Calculated properties

SrPb2F6 (space group Immm) / a fit to the RPA's screening (on r2SCAN's bands) / screening parameter 1.31 Å⁻¹
Ca$_2$CuLiP$_2$ (space group Pnma, #62) / a fit to the RPA's screening (on r2SCAN's bands) / screening parameter 1.25 Å⁻¹